Simulation summary

rev-vdW-DF2 on r2SCAN+rVV10 geometries run on Si₂₂C₂₂O₃₃H₆₆ supercell representing low-k OSG (SiCOH) with one terminal methyl per Si, reaction Si-CH3 + HBr → Si-Br + CH4 of one molecule with one Si-CH3 bond, bond length 1.84 Å at one typical site, attacked Si: O 1.63, 1.63, 1.63 Å, C 1.84 Å, leaving C neighbours 3 H and 1 Si, angles with the bond 111°, 111°, 111° (remark: the same calculation in r2SCAN+rVV10 missed its lab check on reaction energies; the glass is a bond-switching model) finished: overall reaction energy from the separated molecule and glass to the reacted glass and gaseous by-product (negative if exothermic) = -0.97 eV